Calculated properties

Calculations on Sc3Co4Pd2In2Sn (Immm) with BEEF-vdW yield a calculated band gap E$_{g}$ of 0.00 eV.